the reaction SiH3OH* → SiH2OH* + H* on Mo(321) | harmonic transition-state theory on rev-vdW-DF2 (remark: this method missed its lab check on barriers; it probably has a faster way to split) | log10 of the forward rate coefficient in s⁻¹ at 200 °C 13.0 | log10 of the forward rate coefficient in s⁻¹ at 300 °C 13.1 | log10 of the forward rate coefficient in s⁻¹ at 400 °C 13.1 | log10 of the backward rate constant in site⁻¹ s⁻¹ at 300 °C and unit coverages 3.1 | log10 γ at 300 °C, γ = reaction probability per gas-surface collision 0.0